Calculated properties

DFT-r2SCAN gives Ta2MoVC4 (C2/m) (+2% equibiaxial strain in (001)) a longest C bond length in the first coordination shell of 2.246 Å and an out-of-plane strain ε_⊥ for the (001) orientation of -1.153 %.
DFT-PBEsol predicts that zeta-Fe2N-type W2C has a longest C bond length in the first coordination shell of 2.114 Å.